Formula; Space group; Functional; Formation energy [eV per atom]
TiNbRh4Al2; Pmm2; GGA-PBEsol; -0.6
Pb2SbAsTe5; P3m1; rev-vdW-DF2; -0.2